Simulation summary

| Formula | Case | Theory | Remark | ⟨d⟩ of the stretching bonds [Å] |
|---|---|---|---|---|
| α-cristobalite SiO2(101) with 4.9 single silanols per nm² | band of the O-H stretch of weakly hydrogen-bonded OH bonded to Si (one mode per cell) at the reacting site before the step O-Ru(C5H5)(CO)2* + H2O → O-Ru(OH)(CO)2* + CpH (earlier: RuCpEt(CO)2 binds at O-H and loses Et as C2H6), 1.6 nm² cell | rev-vdW-DF2 | - | 0.971 |
| β-Si3N4(0001) surface terminated with 6.0 NH2 and 6.0 NH per nm² | band of the antisymmetric N-H stretch of weakly hydrogen-bonded NH2 bonded to Hf and Si (the lower in wavenumber of 2 such; one mode per cell) at the reacting site after the step N-H* + N-HfCl3* → (N)2HfCl2* + HCl (earlier: HfCl4 binds at N-H and loses Cl as HCl), in-plane cell area of 1.5 nm² | rev-vdW-DF2 | the product may have lower forms | 1.029 |